{"formula": "tetragonal Ga₄GeO₄", "sg": "I4̄", "xc": "SCAN+rVV10", "orientationally averaged effective hole mass (harmonic average) [m_e]": 2.180}
{"formula": "tetragonal Ga₂CS", "sg": "I4̄2d", "case": "-2.4% (100) biaxial strain", "xc": "GGA-PBEsol", "ε_s": 12.7}